Computed values

Compound & Space group & System & Theory & Result \\
\hline
bimetallic Ir/Rh(111) surface subjected to +1.5% strain at a temperature of 180 °C & - & - & RPBE & d-band centre -2.04 eV; lowest exchange energy with the second layer -0.13 eV; CO adsorption energy -1.78 eV \\
RuOsIrP2 & P3m1 & - & DFT (r2SCAN) & formation energy -0.41 eV/atom \\
Si: silicon with 2 B added and 4 Si removed, in charge state −1, structure 2b4231 & - & - & our DFT code (PBEsol) & energy from the start -3.25 eV \\
CsCu2I3 & Cmcm & - & r2SCAN+rVV10 & net magnetic moment 0.00 μB/atom \\
Ga$_{24}$In$_{12}$N$_{36}$:Ca (10 nm thick) & - & - & HSE06 with charge correction, with the valence edge from PBE+U shifted to HSE06 & level above the valence edge 0.4990 eV \\
Ba$_2$CaO$_6$ & C2/m & - & r2SCAN+rVV10 & volume 14.8 Å³/atom \\
Li2ZnSiO4 & Pc & gap: G0W0, wavelength: 589, thickness: 500 & r2SCAN with independent particles and G0W0's gap, at long wavelengths & long-wave refractive index by independent particles 1.60; long-wave birefringence by independent particles 0.009 \\
crystal of GaP with beryllium doping of 10^18.3 per cm³, thermally annealed at 550 °C following 1000 °C growth at anion share 0.6 under hydrogen at 10^−1 bar & - & - & VASP (PBEsol) & log10 of the holes per cm³ 18.20; log10 of the compensating charge per cm³ 14.2; supersaturation -0.940 eV \\